r²SCAN+U predicts that Ba2 Np1 O6 Ti1 (Fm-3m, No. 225) has a shortest Ti–O distance of 1.98 Å, a shortest Np–O distance of 2.22 Å and a shortest Ba–O distance of 2.98 Å.

DFT-r2SCAN predicts that Ca3PdSn3Ge2 (P-62m) has a shortest Pd–Sn distance of 2.86 Å, a shortest Sn–Ge distance of 2.88 Å and a shortest Ca–Pd distance of 3.06 Å.

DFT-r2SCAN gives Ni2 Zn5 (P4/mbm, No. 127) a shortest Ni–Zn distance of 2.52 Å and a minimum Zn–Zn interatomic distance of 2.54 Å.

DFT-r2SCAN predicts that F6 In1 Li1 Zn1 (P4_2nm, No. 102) has a shortest Zn–F distance of 2.02 Å, a shortest Li–F distance of 2.03 Å and a shortest In–F distance of 2.08 Å.

DFT-r2SCAN gives CaFeAgP (P4/nmm) a shortest Fe–P distance of 2.31 Å, a minimum Ag–Ag interatomic distance of 2.69 Å and a shortest Ca–P distance of 2.99 Å.

DFT-r2SCAN gives Al3 Mg7 (C2/m, No. 12) a shortest Mg–Al distance of 2.95 Å and a minimum Mg–Mg interatomic distance of 3.04 Å.

r²SCAN+rVV10 gives Ca8Bi5Sb (I-4) a shortest Ca–Sb distance of 3.18 Å and a shortest Ca–Bi distance of 3.22 Å.

r²SCAN+rVV10 predicts that RbBiSn2Cl8 (P-1) has a shortest Sn–Cl distance of 2.52 Å, a shortest Bi–Cl distance of 2.69 Å and a shortest Rb–Cl distance of 3.19 Å.

DFT-r2SCAN gives Ca2 Ge4 Ni3 Ru1 (P-4m2, No. 115) a shortest Ni–Ge distance of 2.39 Å, a shortest Ru–Ge distance of 2.42 Å and a shortest Ca–Ni distance of 3.10 Å.

r²SCAN+rVV10 predicts that Cs2 Na2 Se4 U1 (C2/m, No. 12) has a shortest Na–Se distance of 2.75 Å, a shortest U–Se distance of 2.85 Å and a shortest Cs–Se distance of 3.59 Å.

DFT-r2SCAN gives Tm3Ru (Pnma) a shortest Tm–Ru distance of 2.66 Å.

DFT-r2SCAN predicts that LuZrF7 (P21) has a shortest Zr–F distance of 2.00 Å and a shortest Lu–F distance of 2.13 Å.